BaCO3 (Pmmn), N on O's site, site 4e at 0.25 0.55 0.63, in the growth that favours it most by r2SCAN with HSE06 band edges → formation energy with Fermi level at valence band top (charge +1) 1.64 eV, formation energy with Fermi level at valence band top (charge 0) 2.09 eV, formation energy with Fermi level at valence band top (charge -1) 4.91 eV
Ba₀.₄₇₆Pb₀.₅₂₄TiO₃ (P4mm), substitutionally disordered alloy by r2SCAN meta-GGA → energy of formation -3.0 eV per atom
CuGa(S₀.₆₂₅Se₀.₃₇₅)₂ (I-42d), substitutionally disordered alloy by r2SCAN meta-GGA → volume 20 Å³ per atom
LaNb₃O₉ (10-1) (P2₁/m), top layer La, then 2 O by r2SCAN meta-GGA → outer atoms move out from slab middle (La) -0.21 Å